Calculated properties

Crystal  Space group  System  Method  Remark  Result
reaction Rh(C2H4)2(acac)* + O* → Rh(CH3C(O)CHC(CH2)O)(C2H4)2* + OH* on Rh(100)  -  acac: acetylacetonate  RPBE//rev-vdW-DF2  this method puts whole depositions too far uphill  reaction energy for separately adsorbed reactants and products -0.52 eV
Si  Fd-3m, No. 227  Te on Si's site at the perfect screw dislocation, Burgers vector 1/2⟨110⟩, line along ⟨110⟩, core structure: glide set, reconstructed with a double period, one defect per 15.4 Å of line  HSE06 on r2SCAN geometries  not checked against measurements  stable q (core site, EF − EV = Eg/2) 1 e; lowest-formation-energy charge state in the bulk crystal, EF at midgap 2 e; ε(+1/0) − E_VBM,bulk at the core 0.65 eV; Fermi level above the bulk VBM at which the defect in the bulk changes between charge states +2 and +1 0.76 eV; Fermi level above the bulk VBM at which the defect in the bulk changes between charge states +1 and 0 1.02 eV
ZrCp(NMe2)3 adsorbed on amorphous Al2O3 with 7.2 F per nm²  -  coverage 0.45 per nm², intact  rev-vdW-DF2//r2SCAN+rVV10  not checked against measurements; one small patch, and a learned potential made the glass; the surface is metastable, as it has a lower form; a bond of the surface opens  adsorption energy, negative when adsorption is favourable -2.17 eV
reaction Mo(CH2CHCH2)Cp(CO)2* → Mo(CH2CHCH2)Cp(CO)* + CO* on Mo(110) precovered with 9.1 NH per nm²  -  1.75 nm² cell  RPBE//rev-vdW-DF2  the layer has a lower arrangement that the search missed  apparent activation barrier, referenced to the gas-phase reactant 1.52 eV; change in transition-state energy from the clean surface, with both energies relative to the gas 3.44 eV
F on Se's site in free-standing monolayer GeSe (puckered)  -  -  dielectric-dependent range-separated hybrid r2SCAN  -  most positive thermodynamically stable charge 1 e; lowest accessible stable charge state q -1 e
uncovered monoclinic ZrO2 (001)  -  etch step F2(g) → 2 F (each on 2 Zr), with the surface's Zr-O and O-O formed, and Zr-O parted (F2 breaking its F-F bond), 1.07 nm² cell  r2SCAN+rVV10  other bonds change too; the surface is metastable, as it has a lower form  zero-point correction to ΔEr, infinitely separated reactants to product 0.07 eV
cubic Y2O3  Ia-3  Bi on Y's site, on the Y site with 6 O neighbours at a mean 2.28 Å, net spin 1 μB at charge -1 and 0 μB at charge -2, in a metastable form at charge -1  r2SCAN meta-GGA  one charge is never the lowest (negative U); the host also self-traps holes; such barriers missed their lab check, and real ones can be far lower  Marcus activation energy for hole capture by the defect in charge state -2 1.57 eV
Cu  Fm-3m  randomly placed Br atoms on Cu sites, 2.9 per 100 lattice sites  GGA-PBEsol  -  r.m.s. atomic displacement √⟨u²⟩ relative to the lattice sites 0.10 Å; maximum principal strain relative to the perfect crystal at equal volume, in any cell, ±2 percentage points 0.8 %